Simulation summary

When interstitial O near the interface of HfO2 on Ge(001) (5.9 Å into the amorphous HfO2 from interface 1, the upper (001) face of Ge against HfO2, bonded to 3 Hf + 1 O at charge 0, bonded to 3 Hf at charge -2) is calculated with hybrid DFT (HSE06) (remark: one site in one model; one charge is only metastable; includes a wider rearrangement of the stack; the defect moves or rebonds away from this site; its depth differs with its charge; this method missed its lab check), the E<sub>t</sub> − E<sub>v</sub> (0/-2), Ge is -0.08 eV, the E<sub>c</sub> − E(0/-2), Ge is 0.75 eV, the 0/-2 trap level above the valence band edge of amorphous HfO<sub>2</sub> is 1.85 eV, the E<sub>c</sub> − E(0/-2), amorphous HfO<sub>2</sub> is 3.71 eV, the E<sub>t</sub> − E<sub>v</sub> (-1/-2), Ge is -0.90 eV and the E<sub>c</sub> − E(-1/-2), Ge is 1.57 eV.

When an O vacancy near the GeO<sub>2</sub>-on-Ge(001) interface after N addition to the defect (at a depth of 0.4 Å in amorphous GeO<sub>2</sub> from interface 1) is calculated with TASK (remark: one site in one model; one charge is only metastable; the same calculation in HSE06 missed its lab check), the E<sub>t</sub> − E<sub>v</sub> (+1/0), Ge is -0.50 eV, the E<sub>t</sub> − E<sub>v</sub> (+1/-1), Ge is -0.29 eV and the E<sub>t</sub> − E<sub>v</sub> (0/-1), Ge is -0.09 eV.

We ran DFT (r2SCAN) on an O vacancy near the Al<sub>2</sub>O<sub>3</sub>-on-Ge(001) interface after H addition to the defect (depth 0.4 Å into a-Al<sub>2</sub>O<sub>3</sub> above interface 1, the upper Ge(001) face) (remark: one site in one model; one charge is only metastable; includes a wider rearrangement of the stack; its rebonding leaves an atom further out short of a bond; the same calculation in HSE06 missed its lab check) and found that its E<sub>t</sub> − E<sub>v</sub> (+1/0), Ge is 0.88 eV, its E<sub>t</sub> − E<sub>v</sub> (+1/-1), Ge is 0.41 eV and its E<sub>t</sub> − E<sub>v</sub> (0/-1), Ge is -0.06 eV.